According to rev-vdW-DF2//r2SCAN+rVV10, the etch step (*O)3Si(SH) + HF(g) → (*O)2SiF(SH) + *OH (HF breaking the Si-O back bond) on (101) surface of α-cristobalite SiO2 with a single-silanol density of 4.9 nm⁻² (simulation cell of 1.63 nm²) (remark: not checked against measurements) has an energy of adsorption before reaction (negative = favourable) of -0.50 eV, an energy of the product state with respect to the non-interacting reactants of 0.64 eV and an energy change on forming the product from the separated reactants at the most favourable site identified of -0.32 eV. At the RPBE//r2SCAN+rVV10 level, the etch step (*Si)2SiCl2 + HCl(g) → (*Si)SiCl3 + *SiH (HCl breaking the Si-Si back bond; once the site has reacted with 1 HCl) on dimer-reconstructed Si(100)-(2×1) surface with each dimer atom capped by one H (surface area of 1.18 nm² per cell) (remark: not checked against measurements) shows an adsorption energy of the reactant in the initial state, negative when bound of 0.01 eV and a minimum ΔE_rxn over the sites sampled (separated reactants → product) of -0.16 eV. According to rev-vdW-DF2//r2SCAN+rVV10, the etch step (*Ge)2Ge(OH)2 + H2O(g) → (*Ge)Ge(OH)3 + *GeH (H2O breaking the Ge-Ge back bond; once the site has reacted with 1 H2O) on Si0.5Ge0.5(100)-(2×1) surface, each dimer atom capped by one H (surface area of 1.22 nm² per cell) (remark: not checked against measurements; one random arrangement of the alloy) has an adsorption energy of the reactant in the initial state, negative when bound of -0.47 eV and a reaction energy ΔEr from the isolated reactants to the product of 0.25 eV. According to r2SCAN+rVV10, the etch step (*N)2(*NH)SiF + H2O(g) → (*N)(*NH)SiF(OH) + *NH (H2O breaking the Si-N back bond (to *N)) on β-Si3N4(0001) with 6.0 NH2 and 6.0 NH per nm² (1.50 nm² cell) (remark: not checked against measurements) has an adsorption energy of the reactant in the initial state, negative when bound of -0.44 eV, a reaction energy ΔEr from the isolated reactants to the product of 0.29 eV and a minimum ΔE_rxn over the sites sampled (separated reactants → product) of -0.17 eV. According to rev-vdW-DF2//r2SCAN+rVV10, the reaction O-H* + Sn(NMe2)4 → O-Sn(NMe2)3* + HNMe2 (first ligand exchange) on hydroxylated monoclinic HfO2(-111), with 2.3 terminal OH and 2.3 bridging OH per nm² (1.31 nm² cell) (remark: not checked against measurements) has a ΔE_ads before reaction (negative if bound) of -1.82 eV, a reaction energy after desorption of the gaseous product, relative to the separated reactants of -1.97 eV, a reaction energy ΔE, separated reactants → separated products, at the most favorable site found of -2.56 eV, a reaction energy from separated reactants to adsorbed products, before desorption of -2.56 eV and a product desorption energy of 0.59 eV. At the rev-vdW-DF2//r2SCAN+rVV10 level, the reaction Pt(MeCp)Me3 → C9H15Pt* + H* (dissociative adsorption) on Ir(111), with a quarter layer of O in fcc hollows (2×2) (A = 1.02 nm² per surface cell) (remark: not checked against measurements) shows a ΔE_ads before reaction (negative if bound) of -1.20 eV, an overall reaction energy, from the separated reactants to the product of -0.59 eV and a best-site reaction energy, separated reactants to product (best of the sites found) of -1.02 eV. According to r2SCAN+rVV10, the reaction AsH3(g) → AsH2* + H* (dissociative adsorption; AsH2 goes to the Ge atom and H to the Sn atom) at neighbouring atoms of two dimers in one row (bare Ge and bare Sn) on clean Ge(001) 2×1 (A = 2.56 nm² per surface cell) (remark: not checked against measurements; the adsorbed state is at another site) has a ΔE_ads before reaction (negative if bound) of -0.87 eV. At the RPBE//r2SCAN+rVV10 level, the etch step *SnF + HF(g) → *SnF-F + H (on 1 O) (HF splitting its H-F bond) on fluorinated rutile SnO2(110), with 4.7 terminal F and 4.7 bridging F per nm² (simulation cell of 1.29 nm²) (remark: not checked against measurements; sensitive to the slab's thickness) shows an energy of adsorption before reaction (negative = favourable) of 0.01 eV and an energy of the product state with respect to the non-interacting reactants of 1.92 eV.